With r2SCAN+rVV10, we obtain for Cs4PoS (P4/mmm) a hole effective mass in the ab plane of 4.0 m_e and a m*_h,∥c of 2.4 m_e.